Calculated properties

NaKC2N2 (space group C2/c, No. 15); vdW-DF3-opt1; calculated band-gap energy: 4.70 eV
CdZnGeSe4 (space group I-4), +2.4% uniaxial strain along [100]; r2SCAN meta-GGA; E(ε) − E(0): 1.396 meV per atom; uniaxial tensile stress (negative in compression): 0.752 GPa
InHOS (space group P21/m, No. 11); r2SCAN meta-GGA; static relative permittivity: 8.8
χ-Co3W, +3% (10-10) biaxial strain; HSE06 hybrid DFT (remark: doubtful: the cell isn't fully relaxed); magnetic moment: 1.31 μB per atom
YKS2 (space group P63/mmc, No. 194), using the RbYS2 cell parameters; r2SCAN meta-GGA; calculated lowest direct bandgap: 3.485 eV
MgZn2O3 (space group P3m1), +1% biaxial strain in the (0001) plane; PET-OMAD-S+D3(BJ) (machine-learned potential); average lattice thermal conductivity at 300 K: 34.34 W/(m·K); in-plane (⊥ c) lattice thermal conductivity at 300 K: 37.67 W/(m·K); c-axis lattice thermal conductivity at 300 K: 27.70 W/(m·K); average lattice thermal conductivity of the isotopically pure crystal at 300 K: 37.02 W/(m·K)
MoMgN2 (space group P63mc, No. 186); r2SCAN meta-GGA; lowest q = 0 optical phonon frequency ν_opt (minus sign if imaginary): -78.55 cm^-1
NbRuIrCo (space group Pmmm); HSE03+SOC; cell volume per atom: 13.6 Å³/atom